compound  space group  case  functional  remark  highest zone-center phonon [cm⁻¹]
MoCl6  No. 162  under 1 GPa  r²SCAN+D3(BJ)  without LO-TO splitting  394